Computed values

AgAlCl₆Ni in R3 / r2SCAN meta-GGA (remark: the magnetic order is undecided) / largest site-resolved magnetic moment 1.61 μB / magnetic polarization J 0.11 T / E(lowest non-FM order) − E(FM) 0.0 meV per magnetic atom